| crystal | space group | functional | ΔE_f [eV per atom] | experimental value |
|---|---|---|---|---|
| MgScZn | P6₃/mmc, no. 194 | DFT-r2SCAN | -0.27 | - |
| Co₂Ga₃Rh | P4/mmm, no. 123 | DFT-r2SCAN | -0.36 | - |
| Gd5Au2Sb | I4/mcm | DFT-r2SCAN | -0.81 | - |
| SiC | P42/mnm | DFT-r2SCAN | -0.22 | SiC (3C, F-43m): formation enthalpy -66.9 kJ/mol (300 K) |
| CaIrO₈Zr₂ | Cmmm, no. 65 | DFT-r2SCAN | -2.60 | - |
| MnMoNi₂P₄ | Pmm2, no. 25 | DFT-r2SCAN | -0.53 | - |
| Au₃Ba | Pmmm, no. 47 | DFT-r2SCAN | -0.61 | - |
| Mg₂Ni₂Y | I4/mmm, no. 139 | DFT-r2SCAN | -0.17 | - |
| AgBiMg₂ | P4/mmm, no. 123 | DFT-r2SCAN | -0.11 | - |
| Ag14InBi | P4/mmm | DFT-r2SCAN | 0.03 | - |
| Hf₂InRh₂ | P4/mbm, no. 127 | DFT-r2SCAN | -0.78 | - |
| CGeLaRu₂ | Cmcm, no. 63 | DFT-r2SCAN | -0.52 | - |
| HgI₄Na₂ | Fd-3m, no. 227 | r2SCAN+rVV10 | -0.95 | - |
| La₂Pd₉Sb₃ | Cmcm, no. 63 | DFT-r2SCAN | -0.77 | - |
| Pd₂PtSn | P4/mmm, no. 123 | DFT-r2SCAN | -0.48 | - |
| Y3Zn2In9 | Immm | DFT-r2SCAN | -0.34 | - |